Computed values

Crystal, Symmetry, System, Functional, Remark, Result
Fe14AlSi, P4/mmm, "neutral Fe vacancy (site 1 of 5), 32-atom cell", r2SCAN, -, average outward relaxation of the first-neighbor shell around the defect -0.096 Å; largest displacement of a host atom 0.096 Å
Sr2PdGa10, I4/mmm, "(101) surface, 8.6 Å film", HSE06, doubtful: it includes the strain energy of another functional's geometry, specific surface energy 0.87 J/m²
Mo15Ta, "Pm-3m, #221", "neutral Mo-site vacancy (VMo) (site 2 of 4), 32-atom cell", vdW-DF3-opt1, -, DOS within ~0.4 eV of E_F 0.638 states/eV per atom
Ag, -, "substitutional Ru (RuAg), 1 in 27", BLYP, doubtful, DOS within ~0.4 eV of E_F 0.382 states/eV per atom
Mo2AsP, Pmc21, -, PBEsol, -, bulk modulus K 203 GPa
V2Al3, C2/m, "Ge substituting for Al (14-fold site), 11.1% Ge", HSE06, "doubtful: the average over energy may be far from the value at the Fermi level itself, and can even change the other way", DOS within ~0.4 eV of E_F 0.237 states/eV per atom
Ti3Ni13, P-6m2, -, PET-OMat-S (machine-learned potential), -, single-crystal elastic constant C44 70.89 GPa; Voigt-Reuss-Hill Poisson ratio ν_VRH 0.314
Sc4CNO2, "I4/mmm, #139", -, r2SCAN, -, cell volume per atom 11.5 Å³/atom
Si5Ge3SnC, "Cm, #8", -, r2SCAN, -, E_form 0.25 eV per atom
ordered CdSe0.5Te0.5, "P4/nmm, #129", -, PBEsol, -, DOS within ~0.2 eV of E_F 0.323 states/eV per atom
IrTaGe, "Pnma, #62", -, BLYP, doubtful: it includes the strain energy of another functional's geometry, E_form -0.20 eV per atom
SrS3, -, "(100) thin film, about 13 Å thick", r2SCAN, -, calculated lowest direct band-gap energy E_dir 1.643 eV